C16H20AuN4NaO4S6 (space group P-1) | r2SCAN+rVV10 | nearest neighbours (O–H): 0.97 Å | nearest neighbours (C–H): 1.08 Å | nearest neighbours (C–N): 1.35 Å | nearest neighbours (C–C): 1.38 Å | nearest neighbours (N–S): 1.62 Å | nearest neighbours (C–S): 1.75 Å
Co₃Pt (space group Pm3̄m) | DFT (r2SCAN) | nearest neighbours (Co–Co): 2.58 Å | nearest neighbours (Co–Pt): 2.58 Å
MoNi3P2 (space group Pmc21) | DFT (r2SCAN) | nearest neighbours (Ni–P): 2.14 Å | nearest neighbours (Mo–P): 2.39 Å
Mg₆CuIn (space group I4/mmm) | DFT (r2SCAN) | nearest neighbours (Mg–Cu): 2.92 Å | nearest neighbours (Mg–In): 2.92 Å | nearest neighbours (Mg–Mg): 3.13 Å